Q: What does r2SCAN+rVV10 give for AgSb2F12 in #2?
A: The average Bader charge of Ag is 1.38 e, the average Bader charge of Sb is 3.39 e and the average Bader charge of F is -0.68 e.

Task: estimate the r2SCAN meta-GGA result for TbMoO4Cl in #12.
Answer: formation energy per atom -2.8 eV per atom

Task: estimate the r2SCAN+rVV10 result for BaPbCdBr6 in #163.
Answer: mean energy of the filled cadmium 4d states measured from the valence band edge -7.23 eV, occupation n_4p per Br atom 5.6 and mean energy of the filled bromine 4p states measured from the valence band edge -1.42 eV

Task: estimate the r2SCAN meta-GGA result for NaMg(SO4)F·2H2O in P21/m.
Answer: second-order elastic constant C46 -10.2 GPa

Q: What does r2SCAN meta-GGA give for V2Mn12P7 in #174?
A: The shortest Mn–P bond length is 2.23 angstrom and the shortest V–P bond length is 2.69 angstrom.

Q: What does r2SCAN meta-GGA give for Sc4Sb2AsSe in P2/m?
A: The N(EF) is 0.28 per eV per atom.

Task: estimate the r2SCAN+U result for Sr2CoScO5 in #4.
Answer: mean Bader basin volume V_Bader of Sr 15.8 Å³, mean Bader basin volume V_Bader of Co 9.2 Å³, mean Bader basin volume V_Bader of Sc 8.6 Å³ and mean Bader basin volume V_Bader of O 14.2 Å³

Task: estimate the r2SCAN+U result for PbNiSi2O6 in #15.
Answer: occupation n_3p per Si atom 0.9, mean energy of the filled silicon 3p states measured from the valence band edge -5.31 eV, occupation n_2p per O atom 5.1 and mean energy of the filled oxygen 2p states measured from the valence band edge -3.43 eV

Task: estimate the r2SCAN+rVV10 result for AlGeS in #166.
Answer: DOS effective mass md* of the conduction band 1.9 m0, effective density of states in the conduction band at 300 K 6.4e+19 cm⁻³, energy separation to the next conduction band 0.16 eV, effective mass (holes) 0.39 m0, hole DOS mass mdh 1.6 m0 and effective DOS Nv (T = 300 K) 4.9e+19 cm⁻³

Task: estimate the r2SCAN+U result for SrCuTeO5 in #15.
Answer: net magnetic moment μ 0.0 μB per atom

Task: estimate the r2SCAN meta-GGA result for La2Ni3GaSn4 in #115.
Answer: average Bader charge of La 1.49 e, average Bader charge of Ni -0.62 e, average Bader charge of Ga -0.20 e and average Bader charge of Sn -0.23 e

Q: What does r2SCAN meta-GGA give for CuIn3Ga3Ge2 in #189?
A: The ε2 at 0.5 eV excluding the intraband (Drude) term is 176, the ε2 at 0.75 eV excluding the intraband (Drude) term is 106, the ε2 at 1 eV excluding the intraband (Drude) term is 97, the ε2 at 1.25 eV excluding the intraband (Drude) term is 70, the ε2 at 1.5 eV excluding the intraband (Drude) term is 58 and the ε2 at 2 eV excluding the intraband (Drude) term is 31.